DFT-HSE06 run on quartz (SiO₂) (P3₂21, no. 154), substitutional zirconium impurity at the silicon site complexed with a substitutional zirconium impurity at the silicon site (Zr_Si–Zr_Si), net spin 0 μB at charge 0 and 1 μB at charge -1, in a metastable form at charge 0 (remark: the same atoms are lower as another defect; the pair isn't bound at some charges; such values missed their lab check) finished: relaxation energy (charge 0, from the geometry of charge -1) = 1.85 eV, Huang Rhys factor (charge 0, from the geometry of charge -1) = 69, effective phonon energy (charge 0, along the 0/-1 configuration coordinate) = 23 meV, effective phonon energy (charge -1, along the 0/-1 configuration coordinate) = 29 meV, emission width at 0 K (hole capture at charge -1) = 0.64 eV